First-principles data

alpha-quartz silicon dioxide, Ga_Si–C_O pair, charge -1, spin 1, about C1 symmetry, nucleus: O with 2 Si at 1.60 to 1.63 Å, 2.79 Å from the atom with the most spin by r2SCAN on HSE06 geometries (remark: in a test radical the isotropic part was over 25% off the all-electron value) => ¹⁷O isotropic hyperfine coupling constant -7.38 MHz, ¹⁷O anisotropic hfi parameter (A∥ − a)/2 -2.05 MHz
monoclinic hafnium dioxide, Cu_Hf, charge -2, spin 1/2, about C1 symmetry, nucleus: O with 1 Cu at 2.11 Å and 3 Hf at 2.12 to 2.22 Å, 2.11 Å from the atom with the most spin by DD-PBE0 on HSE06 geometries => ¹⁷O isotropic hyperfine coupling constant -40.2 MHz, ¹⁷O anisotropic hfi parameter (A∥ − a)/2 -12.0 MHz, nuclear quadrupole coupling constant of ¹⁷O -1.45 MHz, Voronoi atomic spin population ρ 0.066 electrons